Computed values

r²SCAN predicts that Sn2CuPdHf (I-4m2, no. 119) has a ΔE_f of -0.11 eV per atom.
HSE gives PbZn2AuCa (I4mm, no. 107) a ΔE_f of -0.34 eV per atom.
MACE-MPA-0 (machine-learned potential) predicts that Ga4Al4P3As5 (Cm) has a ΔE_f of -0.46 eV per atom.
r²SCAN+rVV10 predicts that TaZrLaO6 (P4_2nm, no. 102) has a ΔE_f of -3.50 eV per atom.